Q: What does DFT-PBEsol give for L11 NiCu in R-3m?
A: The cell volume per atom is 10.8 Å^3/atom.

Task: estimate the DFT (r2SCAN) result for potassium aluminum hydride (001) in Pnma, No. 62.
Answer: surface energy per unit area 0.15 J m⁻²